With PBEsol, we obtain for AlRhRuNb(110) surface (P4mm, #99) (6.3 Å film) a work function Φ of 4.59 eV.

With SCAN, we obtain for BaAg2HfSe4 (I222) a computed min. direct gap of 1.432 eV.

With PBEsol, we obtain for InHf4MgC2 (P-6m2, #187) a DOS within ~0.4 eV of E_F of 0.471 states/eV per atom.

With PBEsol, we obtain for Ta3Nb9Cr4 (Pm-3m) a DOS within ~0.4 eV of E_F of 1.193 states/eV per atom and a Nb3Cr–Ta3Cr mixing energy (Fm-3m endmembers as reference) of 14.90 meV/atom.

With LDA+U, we obtain for a neutral missing Ta atom in TaFeMg2O6 (R3, #146) (40-atom cell) (remark: not the ground state) a M_tot per cell of 15 μ_B and a maximum local spin moment of 4.144 μ_B.

With HISS+SOC, we obtain for IrV3(110) surface (Fm-3m, #225) (4.2 Å film) (remark: doubtful: it includes the strain energy of another functional's geometry) a surface energy per unit area of 3.09 J/m^2.

Calculations on Sn2Ag8Mg(110) surface (C2/m, #12) (3.9 Å film) with HSE06 yield a computed band-gap energy of 0.00 eV.

With PBEsol, we obtain for Ga2AlCu2Sc (Cccm, #66) a DOS within ~0.4 eV of E_F of 0.301 states/eV per atom, an isotropic shear modulus μ (Hill approximation) of 67.12 GPa, a Young's modulus (Voigt–Reuss–Hill average) of 167.2 GPa, a highest phonon frequency at q = 0 for the cell used in the calculation of 429.4 cm-1, a Hill-averaged Poisson ratio of 0.245 and an isotropic aggregate V_P of 5.676 km s⁻¹.

With r²SCAN, we obtain for Ga2Au2YBa7 (I4/mmm, #139) (close pair) a DOS within ~0.4 eV of E_F of 0.927 states/eV per atom.

Calculations on AlCuSeTe (Cc, #9) with PBEsol yield a minimum optical phonon frequency ω_min at the Γ point (imaginary modes negative) of 59.67 cm-1.

Calculations on HgMnSe2(11-20) surface (R-3m, #166) (10.0 Å film) with HSE06 yield a work function Φ of 5.29 eV.

Calculations on Ga3InZn2Mg12 (P-6, #174) with LDA yield a DOS within ~0.4 eV of E_F of 0.376 states/eV per atom and a Mg6ZnGa2–Mg6ZnIn2 mixing energy (P-62m endmembers as reference) of 1.241 meV/atom.

With HSE06, we obtain for Pt3TiSi6(11-20) surface (P3m1, #156) (7.6 Å film) a computed band-gap energy of 0.00 eV.

Calculations on GaHg2CsTe4(001) surface (I222, #23) (4.7 Å film) with PBEsol yield a surface energy per unit area of 0.13 J/m^2.

Calculations on the (100) surface of LaIr2GeP (P4/nmm) (6.2 Å film) with HISS+SOC yield a work function Φ of 4.08 eV.

With optPBE-vdW, we obtain for TiSn4Se10 (P-3m1) a formation energy per atom of -0.48 eV per atom.